Within hybrid DFT (HSE06), Na6TeO6 (P2_1/c, No. 14) is found to have a calculated E_gap of 4.1 eV.

Within hybrid DFT (HSE06), Cs2NaTlF6 (Fm-3m) is found to have a calculated E_gap of 5.7 eV.

Within hybrid DFT (HSE06), K2LiFeO3 (Cmme, No. 67) is found to have a calculated E_gap of 4.5 eV.

Within hybrid DFT (HSE06), KNaS2O7 (P-1, No. 2) is found to have a calculated E_gap of 7.6 eV.

Within hybrid DFT (HSE06), Mg3Si9B36C (R3m, No. 160) is found to have a calculated E_gap of 1.6 eV.

As2TeSe2 (P21/c) was studied in hybrid DFT (HSE06), where its calculated E_gap equals 1.6 eV. Experimentally, As2TeSe2 (amorphous) has an optical gap of 1.01 eV (optical absorption edge).

Within hybrid DFT (HSE06), Ca3Bi2O (Pbam, No. 55) is found to have a calculated E_gap of 0.0 eV.

LaAs2 (P21/c) was studied in DFT (r2SCAN), where its calculated E_gap equals 0.3 eV.

Within r²SCAN+rVV10, Y2TeSe2 (Immm, No. 71) is found to have a calculated E_gap of 1.7 eV.

Within an optimally tuned hybrid, Mg6SiO8 (Fm-3m, No. 225) is found to have a calculated E_gap of 8.6 eV.

Within hybrid DFT (HSE06), NaCaP (F-43m) is found to have a calculated E_gap of 2.6 eV.

Within DFT (r2SCAN), Ge5Te6 (R-3m) is found to have a calculated E_gap of 0.0 eV.

MgScAlO4 (R3m) was studied in hybrid DFT (HSE06), where its calculated E_gap equals 6.1 eV.

Within r²SCAN+rVV10, Pb4SeS3 (R-3m) is found to have a calculated E_gap of 0.6 eV.

CuZn2AlTe4 (I-42m, No. 121) was studied in hybrid DFT (HSE06), where its calculated E_gap equals 2.3 eV.

B2 ScRu was studied in revTPSS, where its calculated E_gap equals 0.0 eV.

CN (P6_3/mmc, No. 194) was studied in hybrid DFT (HSE06), where its calculated E_gap equals 3.0 eV.

Within an optimally tuned hybrid with spin-orbit coupling, BaGaF5 (P212121) is found to have a calculated E_gap of 11.5 eV.

Ca3PI3 (I4_132, No. 214) was studied in hybrid DFT (HSE06), where its calculated E_gap equals 3.0 eV.

(NH4)2(HSO4)(H2PO4) (P2_1, No. 4) was studied in hybrid DFT (HSE06), where its calculated E_gap equals 7.2 eV.

AgCdInS3 (Cc, No. 9) was studied in r²SCAN+rVV10, where its calculated E_gap equals 1.0 eV.

Within DFT (r2SCAN), Mn2GaGe (I4mm) is found to have a calculated E_gap of 0.0 eV.

Within r²SCAN+U, Mo2O3 (R-3c, No. 167) is found to have a calculated E_gap of 3.4 eV.

MnGe2Se4 (Pnma, No. 62) was studied in hybrid DFT (HSE06), where its calculated E_gap equals 1.3 eV.